Calculated properties

| crystal | symmetry | system | theory | remark | enthalpy of formation [eV per atom] | expt. |
|---|---|---|---|---|---|---|
| Co2 Fe1 Sn1 | P4/mmm | - | MACE-MPA-0 (machine-learned potential) | - | 0.05 | - |
| Ge2 V1 | Pnma | - | SOGGA | doubtful: it includes the strain energy of another functional's geometry | -0.26 | - |
| rock salt MoC | - | - | RPA@r2SCAN | - | 0.12 | MoC (phase not stated): formation enthalpy -2 kcal/mol (298 K) |
| Mg1 Pt4 Zn1 Zr2 | R3m | ordered R3m structure with 25% unlike-atom pairs | r²SCAN | - | -0.91 | - |
| Bi1 S1 Se1 Sr1 | R3m | - | GGA-PBEsol | - | -1.02 | - |
| C5 Hf1 Nb4 | R-3m | - | HSE | doubtful: it includes the strain energy of another functional's geometry | -0.80 | - |
| In3 Ir4 Ti1 | I4/mmm | - | r²SCAN | - | -0.43 | - |
| Pd1 Pt3 Si8 | Pm-3m | - | r²SCAN | - | -0.35 | - |
| Bi3 O2 S3 | I4/mmm | - | SevenNet-0+D3(BJ) (machine-learned potential) | - | -0.87 | - |
| La1 O6 Pt1 Sb1 | P-31m | - | HSE | - | -1.83 | - |
| As1 S1 U1 | I4/mmm | - | N12 | - | -1.18 | - |
| C8H4Cr2Se8P2 | Cmce | - | HSE | doubtful: it includes the strain energy of another functional's geometry | 0.76 | - |
| Ga1 In1 S3 | P63/mmc | - | GGA-PBEsol | - | -0.52 | - |
| Cr2 F8 Ni1 Sr1 | Cmmm | - | HSE | doubtful: it includes the strain energy of another functional's geometry | -2.89 | - |
| Cd1 Y2 Zn2 | P4/mbm | - | GGA-PBEsol | - | -0.37 | - |
| As2 Ga4 N1 P1 | P-4m2 | - | GGA-PBEsol | - | -0.22 | - |